* URuGa [P-62m], (10-10) surface, 11.6 Å film: PBEsol nearest-neighbor distance averaged over all atoms 2.610 angstrom, geometric slab thickness excluding atomic radii 10.12 angstrom, min. internuclear distance 2.517 angstrom
* Ti3RhPt2, (110) film, about 8 Å thick ({110} on the underlying tetragonal axes), with Ni for the outermost Pt: PBEsol nearest-neighbor distance averaged over all atoms 2.558 angstrom, thickness between the outermost atoms 6.064 angstrom, d_NN between a substituted site and the rest of the film 2.486 angstrom